Calculated properties

2H epsilon-gallium monoselenide | HSE06+D3 | net moment: 0.00 μB per atom
Hf4 In1 S7 (space group R-3m, #166) | r²SCAN+rVV10 | net moment: 0.00 μB per atom
In1 Mo1 O2 (space group R-3m, #166) | r²SCAN+U | bulk modulus: 119 GPa
Mo1 Na1 O2 (space group P63mc, #186) | r²SCAN+U | density: 5.29 g/cm³ | energy above competing phases: 41 meV/atom
Hf1 S1 Te1 (space group P2/m, #10), temperature: 600, bands: hse06, doping: 20 | Boltzmann transport at a constant relaxation time (r²SCAN's bands fitted to HSE06's, with spin-orbit coupling) | Seebeck coefficient with 10²⁰ electrons per cm³ at 600 K from the bands alone: -188 μV/K | conductivity mass with 10²⁰ electrons per cm³ at 600 K: 0.65 mₑ | complexity factor with 10²⁰ electrons per cm³ at 600 K: 3.4 | peak power factor with electrons at 600 K for 10 fs: 29.1 μW/(cm K²) | peak power factor with electrons at 600 K for 10 fs along the best axis: 64.5 μW/(cm K²) | ratio of the best axis's peak power factor with electrons at 600 K to the worst axis's at that doping: 23.0
Na2IrTaO6 (space group P21/c), (102) surface | r2SCAN meta-GGA | surface energy: 1.37 J/m²
MgSc2S4 (magnesium scandium sulfide) (space group Fd-3m, #227), temperature: 300, mass of: Mg, mass: 112.4 | Boltzmann equation in the hybrid HSE06, with Mg's mass set to 112.4 | share of the lattice thermal conductivity that is tunnelling between modes at 300 K by the Boltzmann equation in HSE06, with one element's mass changed: 4.22 % | share of the heat-carrying phonons' scattering that is by four-phonon collisions at 300 K by the Boltzmann equation in HSE06, with one element's mass changed: 5.3 % | free path beyond which half of the heat is carried at 300 K by the Boltzmann equation in HSE06, with one element's mass changed: 144.5 nm | lattice thermal conductivity along a at 300 K by the Boltzmann equation in HSE06, with one element's mass changed: 9.08 W/(m K) | lattice thermal conductivity along b at 300 K by the Boltzmann equation in HSE06, with one element's mass changed: 9.08 W/(m K) | lattice thermal conductivity along c at 300 K by the Boltzmann equation in HSE06, with one element's mass changed: 9.08 W/(m K)
Ge1 O6 Sr2 Zr1 (space group Fm-3m, #225), (210) face | r2SCAN meta-GGA | surface energy: 1.45 J/m²
Ca1 O4 Sb2 (space group P42/mbc, #135) | HSE06 hybrid DFT | calculated least direct gap: 3.61 eV
C7 Mo4 Ti3 (space group R-3m, #166) | r2SCAN meta-GGA | density: 7.14 g/cm³ | energy above competing phases: 6 meV/atom | cohesive energy: 6.98 eV/atom | states at Fermi level: 0.17 per eV per atom
HfMoTeSe3 (space group P-3m1) | rev-vdW-DF2 | volume: 23.7 Å³ per atom
C1 Mo2 N3 Ti2 (space group P63/mmc, #194), spin-orbit: if heavy | r²SCAN with the coupling to phonons | Sommerfeld coefficient γ in r2SCAN, with any correction for spin-orbit coupling: 8.75 mJ/(mol K²)
Sc4 Se8 Y3 (space group R-3m, #166) | r2SCAN meta-GGA | contrast of the reflectance between polarisations at 633 nm: 3 points | mean ε2 of the transitions between bands from 800 to 2500 nm: 5.6 | mean absorption of a small sphere in water from 700 to 1350 nm: 28.1 μm² per μm³ | mean absorption of a small sphere in water from 400 to 700 nm: 13.8 μm² per μm³
O4 Pt1 W1 (space group Pnma, #62) | r²SCAN+U | density: 7.02 g/cm³ | energy above competing phases: 172 meV/atom
Hg3MoO6 (space group Ia-3) | r²SCAN+U | shear modulus: 23 GPa | Young's modulus: 56 GPa
B11 Si1 Zr6 (space group P-62m, #189), (10-12) face | r2SCAN meta-GGA | surface energy: 2.76 J/m²